Computed values

tetragonal hafnium silicate [P4̄m2]; PBE (remark: doubtful); ΔEf: -2.52 eV atom⁻¹ [expt.: HfSiO4 (hafnon (zircon structure), I41/amd): formation enthalpy -2050.6 kJ/mol (298 K, drop solution calorimetry)]
cubic Tl₂TeI₆ [Fm3̄m]; r2SCAN (remark: doubtful); directional harmonic mean hole mass ⟨1/mh*⟩⁻¹: 0.839 m_0